Simulation summary

We ran HSE06 hybrid DFT on titanite-type CaGe2O5 (C2/c) and found that its lattice parameter a is 6.584 Å, its b lattice parameter is 8.779 Å, its c is 6.908 Å and its interaxial angle β in the conventional cell is 113.5 degrees.
We ran r2SCAN meta-GGA on As2 In4 P1 Sb1 (P-4m2, #115) and found that its lattice parameter a is 4.370 Å and its c is 12.30 Å.